Simulation summary

Within vdW-DF-C09, Pd4AuIn (C2/m) is found to have a formation energy from the elements of -0.3 eV atom⁻¹.
AlRu5Ti4 (No. 123) was studied in OFR2 (remark: doubtful: it includes the strain energy of another functional's geometry), where its formation energy from the elements equals -0.8 eV atom⁻¹.
Within DFT-HSE06, Li5Ge (No. 155) is found to have a formation energy from the elements of -0.2 eV atom⁻¹.
SnAu2Te3 (No. 36) was studied in PET-MAD-S 1.6 (machine-learned potential), where its formation energy from the elements equals -0.1 eV atom⁻¹.
Ag2HgSnS2Te2 (C2) was studied in TPSS (remark: doubtful: it includes the strain energy of another functional's geometry), where its formation energy from the elements equals -0.1 eV atom⁻¹.
Within LAK, Ba2SH2 (I4/mmm) is found to have a formation energy from the elements of -1.3 eV atom⁻¹.
Within PET-OMat-S (machine-learned potential), PdHf2Si2 (No. 12) is found to have a formation energy from the elements of -0.9 eV atom⁻¹.
Na3ScF6 (sodium hexafluoroscandate) (No. 225) was studied in DFT-HSE06, where its formation energy from the elements equals -3.3 eV atom⁻¹.
Within DFT (LDA), In3Sc5 (No. 65) (remark: doubtful: it includes the strain energy of another functional's geometry) is found to have a formation energy from the elements of -0.4 eV atom⁻¹.
In2Cu2NiAuTi2 (No. 115) was studied in DFT-HSE06, where its formation energy from the elements equals -0.3 eV atom⁻¹.
AlGa2Co3 (No. 139) was studied in DFT-PBEsol, where its formation energy from the elements equals -0.4 eV atom⁻¹.
Within BEEF-vdW, Y4PdAl3 (Pmm2) is found to have a formation energy from the elements of -0.5 eV atom⁻¹.
Within DFT-r2SCAN, Al4AgNi2 (No. 160) is found to have a formation energy from the elements of -0.2 eV atom⁻¹.
Within rSCAN, La4GeZrO10 (No. 38) (remark: doubtful: it includes the strain energy of another functional's geometry) is found to have a formation energy from the elements of -3.3 eV atom⁻¹.
Within DFT-PBEsol, VAg2 (C2/m) is found to have a formation energy from the elements of 0.3 eV atom⁻¹.
Within DFT-PBEsol, La2NAs (No. 123) is found to have a formation energy from the elements of -1.1 eV atom⁻¹.
ZnPd2Li (No. 225) was studied in RPA@r2SCAN, where its formation energy from the elements equals -0.6 eV atom⁻¹.
Within TM, Ni2CeP2 (No. 139) is found to have a formation energy from the elements of -1.1 eV atom⁻¹.
PdRhLaSbAs (No. 129) was studied in WC (remark: doubtful: it includes the strain energy of another functional's geometry), where its formation energy from the elements equals -1.0 eV atom⁻¹.
Within SOGGA, NbY6S12 (No. 148) (remark: doubtful: it includes the strain energy of another functional's geometry) is found to have a formation energy from the elements of -1.7 eV atom⁻¹.
CoCuGe (No. 189) was studied in DFT-PBEsol, where its formation energy from the elements equals -0.1 eV atom⁻¹.
NaBiHf2O6 (C2/m) was studied in DFT-HSE06, where its formation energy from the elements equals -2.5 eV atom⁻¹.
Cd3Zn2S3Te2 (I-4m2) was studied in vdW-DF3-opt1, where its formation energy from the elements equals -0.6 eV atom⁻¹.
InAlNi2Ta2 (No. 115) was studied in DFT (LDA), where its formation energy from the elements equals -0.2 eV atom⁻¹.